First-principles data

## the reaction MoF* → Mo* + F* on Mo(111)
r2SCAN+rVV10//rev-vdW-DF2 results
remark: the same calculation in rev-vdW-DF2 missed its lab check
activation barrier from the adsorbed reactant: 0.60 eV

## the reaction H2O* → OH* + H* on Ru(0001) precovered with 1.3 PhEt per nm², 1.59 nm² cell, PhEt: ethylbenzene
r2SCAN+rVV10//rev-vdW-DF2 results
remark: the same calculation in rev-vdW-DF2 missed its lab check on clean surfaces' barriers
activation barrier from the adsorbed reactant: 0.62 eV
reverse activation barrier from the separately adsorbed products: 1.19 eV

## dissociation of adsorbed cyclo[CCH2CH2CH(O)CHCH2CH2CH] into cyclo[CCH(O)CH2CH2CCHCH2CH2]* and H* on Rh(211)
rev-vdW-DF2 results
remark: this method missed its lab check
activation barrier from the adsorbed reactant: 0.28 eV

## elementary step CHCHO* + * → C2H2* + O* on Ir(111)
optB88-vdW//rev-vdW-DF2 results
remark: the same calculation in rev-vdW-DF2 missed its lab check
activation barrier from the adsorbed reactant: 1.39 eV

## reaction SiHF3(a) → SiF3(a) + H(a) on δ-Ni2Si(100), Ni termination, b < a < c axis convention
optB88-vdW//rev-vdW-DF2 results
remark: the same calculation in rev-vdW-DF2 missed its lab check; it probably has a faster way to split
activation barrier from the adsorbed reactant: 0.10 eV
energy of the transition state relative to the gas-phase reactant: -0.89 eV